| formula | space group | functional | shear modulus μ [GPa] | elastic modulus (E) [GPa] | Poisson's ratio | crystallographic density Dx [g/cm^3] | bulk modulus −V(∂P/∂V) [GPa] | universal anisotropy |
|---|---|---|---|---|---|---|---|---|
| YCu₄In₆ | No. 121 | r2SCAN meta-GGA | 34.6 | 90.6 | 0.31 | 7.77 | 78.5 | 0.47 |
| CdSb2 | I4122 | r²SCAN+rVV10 | 15.8 | 41.3 | 0.31 | 6.27 | 35.6 | 4.0 |
| C₁₄H₂₆N₂O₁₀ | No. 1 | r²SCAN+rVV10 | 8.4 | 21.8 | 0.31 | 1.53 | 16.2 | 4.7 |
| ordered Ba₀.₅Sr₀.₅NiP | No. 164 | r2SCAN meta-GGA | 40.8 | 104 | 0.28 | 5.35 | 79.0 | 0.09 |
| Nd₂MgRuO₆ | No. 14 | r2SCAN meta-GGA | 54.2 | 147 | 0.35 | 7.01 | 165 | 1.9 |
| Tl₂CoBr₄ | No. 11 | r²SCAN+U+rVV10 | 4.8 | 13.2 | 0.37 | 5.88 | 17.0 | 9.7 |
| WIr₂Pt₄ | No. 12 | r2SCAN meta-GGA | 132 | 347 | 0.31 | 21.3 | 305 | 0.28 |
| TiMo₅Si₂ | No. 115 | r2SCAN meta-GGA | 139 | 350 | 0.26 | 8.32 | 245 | 0.11 |